| formula | space group | system | method | electronic DOS in a window of about ±0.4 eV centered on the Fermi energy [states/eV per atom] |
|---|---|---|---|---|
| MgMoSe4 | C2/c | -3% biaxial strain in the (010) plane | rMS-RPBEl | 0.402 |